TbZn3P3 [P63/mmc, no. 194] by r²SCAN (remark: 4f levels left out) => theoretical energy band gap 0.37 eV
SmErO3 [Pnma, no. 62] by HSE (remark: 4f levels left out) => theoretical energy band gap 6.26 eV
ZnAlAsS [Pca21, no. 29] by HSE => theoretical energy band gap 2.91 eV
Rb10O3Br4 [I4/mmm, no. 139] by r2SCAN+rVV10 => theoretical energy band gap 0.80 eV
Bi2Si3O9 [P63/m, no. 176] by DD-RSH-CAM with spin-orbit coupling => theoretical energy band gap 6.38 eV
Ba2La2O5 [C2/m] by HSE => theoretical energy band gap 4.23 eV
La11In8Ga12HfO48 [F222, no. 22], spin-paired calculation by r2SCANh => theoretical energy band gap 0.00 eV
YZrMn4Ge4 [P4/mmm, no. 123] by r²SCAN => theoretical energy band gap 0.00 eV
Cs2Ag2ZrTe4 [C222, no. 21] by an optimally tuned hybrid with spin-orbit coupling => theoretical energy band gap 2.40 eV
BiSc3S6 [P21/m, no. 11] by HSE => theoretical energy band gap 2.41 eV
Rb2Cu2SnTe4 [Ibam] by HSE => theoretical energy band gap 1.22 eV
Sr7MnZr8(BO3)16 [R-3, no. 148] by r2SCAN0 => theoretical energy band gap 7.30 eV
Ga2AlAsSe3 [Cm, no. 8] by HSE => theoretical energy band gap 1.60 eV
Cu2CdGeTeS3 [Cm] by HSE => theoretical energy band gap 1.26 eV
Ni32B23S [Pm, no. 6], spin-paired calculation by r²SCAN => theoretical energy band gap 0.00 eV
LaY3Sc4O12 [Pm, no. 6] by HSE => theoretical energy band gap 6.14 eV